Simulation summary

PBE0-D3(BJ) on r²SCAN+rVV10 geometries run on porous low-k organosilicate glass (SiCOH) with two methyl groups per three Si atoms (simulated as Si₂₇C₁₈O₄₅H₅₄), reaction Si-O + HF → Si-F + H-O of one molecule with one Si-O bond, at the bond site of the lowest-energy saddle point identified (remark: barely checked against measurements; the glass is a bond-switching model; probably about 0.2 eV too low, to judge by coupled cluster on molecules) finished: barrier height from the molecule's lowest-energy configuration adjacent to the bond = 1.19 eV
PBEsol on HSE06 geometries run on α-quartz silica (No. 154), substitutional gold impurity at the silicon site (Au_Si), charge -2, spin 1/2, about C1 symmetry, nucleus: O with 1 Si at 1.55 Å and 1 Au at 2.38 Å, 2.38 Å from the atom with the most spin finished: ¹⁷O A_iso = -31.6 MHz, electron–nuclear dipolar coupling constant T for ¹⁷O (A∥ = A_iso + 2T) = -13.3 MHz, ¹⁷O quadrupole coupling constant = -2.55 MHz, net unpaired spin inside the atomic Voronoi polyhedron = 0.086 electrons
rev-vdW-DF2 run on the reaction CH3C(CH2)CH3* → CH3C(CH)CH3* + H* on Cu(111) (remark: not checked against measurements) finished: reaction energy for separately adsorbed reactants and products = 0.68 eV
ωB97M-V//ωB97X-D3(BJ) run on gas-phase dissociation MoCpBr⁺ → MoCp⁺ + Br (remark: not checked against measurements) finished: E_diss at 0 K = 3.76 eV
r²SCAN+rVV10 with HSE06 band edges run on molybdenite (molybdenum disulphide) (No. 194), substitutional gadolinium impurity at the molybdenum site (Gd_Mo), optimal growth conditions for doping, Gd at -6.14 eV and Mo at -2.97 eV on a chemical-potential scale where the pure elements are 0 (remark: the guest's 4f shell is frozen; not checked against measurements) finished: E_f(q = 0, EF = E_VBM) = 4.28 eV, E_f(q = -2, EF = E_VBM) = 5.35 eV, E_f(q = -3, EF = E_VBM) = 6.76 eV
transition-state theory on optB88-vdW//r²SCAN+rVV10 run on amorphous WO₃ with an OH density of 4.1 nm⁻², as a model of native W oxide, reaction [C2H3O2]* + Ru(tmm)(CO)3 → [C2H3O2]Ru(tmm)(CO)2* + CO (Ru(tmm)(CO)3 = tricarbonyl(trimethylenemethane)ruthenium) at a full inhibitor layer of acetic acid (bound by AcOH + OH* → C2H3O2* + H2O; 3.4 per nm²), less one molecule per cell,, 1.46 nm² surface unit cell, gas-phase pressure of 10 Pa (remark: not checked against measurements; an unconfirmed saddle; one patch of a glass that a learned potential made; with estimated vibrations) finished: log10 of the surface reaction rate constant relative to the adsorbed state, k in s⁻¹, T = 250 °C = -5.9
rev-vdW-DF2 run on clean Si(001)-2×1, band of the scissor of AsH2 bonded to Si (one mode per cell) at the reacting site after the step AsH3(g) → AsH2* + H* (at neighbouring atoms of two dimers in one row (bare Si and bare Ge)), 2.4 nm² cell (remark: the product may have lower forms) finished: harmonic vibrational frequency = 937 cm-1
PBEsol run on hydroxylated (-111)-oriented monoclinic HfO₂ surface with 2.3 × 10¹⁴ terminal OH, 2.3 × 10¹⁴ bridging OH and 2.3 × 10¹⁴ H₂O per cm², band of the torsion of OH bonded to Hf (3 modes per cell), simulation cell of 1.3 nm² (remark: such values missed their lab check in r2SCAN+rVV10) finished: intensity-weighted harmonic frequency ΣI_iω_i/ΣI_i = 590 cm-1
r²SCAN-D4//ωB97X-D3(BJ) run on gaseous In(NHMe)3, name: tris(methylamido)indium (remark: not checked against measurements) finished: IE_v = 7.30 eV, adiabatic ionisation energy = 7.25 eV, EA_adiab = 0.76 eV, vertical electron detachment energy of the anion = 1.19 eV
ωB97M-V//ωB97X-D3(BJ) run on gaseous Mo(C4H6)⁻, sextet, anion of: (butadiene)molybdenum (remark: a ground state's spin is unsure) finished: Eel(quartet) − Eel(sextet) = 0.02 eV
r²SCAN+rVV10 run on Ca/Ta co-doped rocksalt GaN with 8.33% Ca and 4.17% Ta on the cation sites, zero external stress, random alloy modelled by one Ga₄₂Ca₄Ta₂N₄₈ SQS finished: mean Ga charge state from Bader partitioning, positive for electron loss = 1.72 e, mean Ta charge state from Bader partitioning, positive for electron loss = 2.67 e, mean Ca charge state from Bader partitioning, positive for electron loss = 1.43 e, mean N charge state from Bader partitioning, positive for electron loss = -1.73 e
RPBE on r²SCAN+rVV10 geometries run on one zirconium atom on free-standing monolayer 1H-MoS₂ with oxygen in place of one sulfur of the upper face (remark: the same calculation in r2SCAN+rVV10 missed its lab check; a lower state that displaces an atom of the sheet isn't counted) finished: Eb at the lowest-energy site, relative to the free atom (positive = bound) = 3.51 eV, most favorable site energy, adatom on the perfect sheet as reference = -0.99 eV